{"formula": "clean Ru(0001) surface", "case": "surface Ru atom (bonded to 9 Ru, and to P of the adsorbate; 0.1 Å above the adsorbate-free surface's top heavy atom) beside intact adsorbed PCl3, coverage 0.99 per nm²", "xc": "RPBE ΔSCF on r2SCAN+rVV10 geometries", "remark": "its lab check passed, but had no case like this; at best metastable, as a reacted form is lower", "core-level Ru 3d5/2 binding energy (from the Fermi level, calibrated to one measured line) [eV]": 279.81, "core-level Ru 3d5/2 binding-energy shift (relative to the substrate's own line) [eV]": -0.19}